Computed values

We ran G₀W₀@r²SCAN on cristobalite-type BPO4 (I-4, no. 82) and found that its minimum over k of Ec(k) − Ev(k) in r2SCAN-based G0W0 is 11.52 eV and its offset of the smallest direct gap above the band gap in G0W0 starting from r2SCAN is 0.26 eV. We ran G₀W₀@r²SCAN on Tm3ScS6 (C2/m, no. 12) (remark: 4f levels left out) and found that its minimum over k of Ec(k) − Ev(k) in r2SCAN-based G0W0 is 3.27 eV and its offset of the smallest direct gap above the band gap in G0W0 starting from r2SCAN is 0.50 eV.